{"compound": "PbHgSe2", "system": "free-standing 2D crystal, biaxial in-plane strain ε = -1.5%", "method": "r2SCAN meta-GGA", "lowest optical phonon at the zone centre (negative if imaginary) [cm⁻¹]": 11.76}
{"compound": "CoNiSi4", "space_group": "P4/mmm, No. 123", "system": "-1% uniaxial strain parallel to [001]", "method": "PET-OMat-S (machine-learned potential)", "lowest optical phonon at the zone centre (negative if imaginary) [cm⁻¹]": 161.2}
{"compound": "TaNbC2", "space_group": "P4/mmm", "method": "AM05", "lowest optical phonon at the zone centre (negative if imaginary) [cm⁻¹]": 183.2}
{"compound": "ordered Hf0.25Zr0.25Ti0.5O2", "space_group": "P-4m2, No. 115", "method": "DFT (PBEsol)", "lowest optical phonon at the zone centre (negative if imaginary) [cm⁻¹]": -128.8, "mean electronic relative permittivity": 5.508, "long-wavelength refractive index (mean over directions)": 2.347, "birefringence (extraordinary less ordinary index)": -0.149}
{"compound": "wurtzite HgSe", "method": "Stillinger-Weber (force field)", "lowest optical phonon at the zone centre (negative if imaginary) [cm⁻¹]": 45.45}
{"compound": "ordered GaP0.5Sb0.5", "space_group": "P3m1, No. 156", "method": "DFT (PBE)", "lowest optical phonon at the zone centre (negative if imaginary) [cm⁻¹]": 49.13}
{"compound": "InAlO3", "space_group": "Imma, No. 74", "method": "SevenNet-0 (machine-learned potential)", "lowest optical phonon at the zone centre (negative if imaginary) [cm⁻¹]": 36.54}
{"compound": "Ba2SnTiO6", "space_group": "Amm2, No. 38", "method": "DFT (PBE)", "lowest optical phonon at the zone centre (negative if imaginary) [cm⁻¹]": 90.62, "mean electronic relative permittivity": 5.010}
{"compound": "GeSi2", "space_group": "Imma, No. 74", "system": "1.5 GPa", "method": "DFT-LDA", "lowest optical phonon at the zone centre (negative if imaginary) [cm⁻¹]": 104.0}
{"compound": "GeAsSe", "system": "free-standing 2D crystal, uniaxial strain εyy = -1%, y in-plane and ⊥ shortest lattice vector", "method": "DFT (PBE)", "lowest optical phonon at the zone centre (negative if imaginary) [cm⁻¹]": 26.91}
{"compound": "Hf2TiIrSi4", "space_group": "Pm, No. 6", "method": "PET-OMAD-S (machine-learned potential)", "lowest optical phonon at the zone centre (negative if imaginary) [cm⁻¹]": 70.53}
{"compound": "ordered InAs0.25Sb0.75", "space_group": "P-4m2, No. 115", "method": "DFT (PBE)", "lowest optical phonon at the zone centre (negative if imaginary) [cm⁻¹]": 37.68}
{"compound": "B5P3As2", "space_group": "R3m, No. 160", "method": "PET-OMAD-S (machine-learned potential)", "lowest optical phonon at the zone centre (negative if imaginary) [cm⁻¹]": 95.46}
{"compound": "PbBi2Te4", "space_group": "I-4m2, No. 119", "method": "DFT (PBE)", "lowest optical phonon at the zone centre (negative if imaginary) [cm⁻¹]": -72.29}
{"compound": "ordered Mg0.5Cd0.5Se", "space_group": "P6_3mc, No. 186", "method": "PET-MAD-S 1.6 (machine-learned potential)", "lowest optical phonon at the zone centre (negative if imaginary) [cm⁻¹]": 31.93}
{"compound": "WNi2Al", "space_group": "Fm-3m, No. 225", "method": "EAM (force field)", "lowest optical phonon at the zone centre (negative if imaginary) [cm⁻¹]": 182.8}